First-principles data

When a 2D slab of GeBiGaSe₄ (on the lattice of GeBiSbSe4) is calculated with r²SCAN, the CBM depth below vacuum is 5.1 eV.
When a 2D slab of ordered In₀.₅Ga₀.₅S₀.₅Se₀.₅ is calculated with GGA-PBEsol (remark: doubtful), the CBM depth below vacuum is 4.4 eV.
When a 2D slab of ordered InTe₀.₅Se₀.₅ (+3% biaxial strain in its plane) is calculated with HSE06 (remark: doubtful), the CBM depth below vacuum is 4.5 eV.
We ran SCAN on a sheet of Sn2SSe (on the lattice of Ge2SSe) and found that its CBM depth below vacuum is 3.1 eV.
We ran r²SCAN on a 2D slab of NiPO₃ (on the lattice of TiPO3) and found that its CBM depth below vacuum is 5.5 eV.
When a sheet of Sb2OS2 (+4.8% uniaxial strain in its plane, at right angles to a shortest lattice vector) is calculated with HSE06, the CBM depth below vacuum is 3.1 eV.
When a 2D slab of BP is calculated with r2SCAN+D3(BJ), the CBM depth below vacuum is 4.2 eV.
We ran LDA on a 2D slab of chromium iodide (CrI₃) and found that its CBM depth below vacuum is 4.6 eV.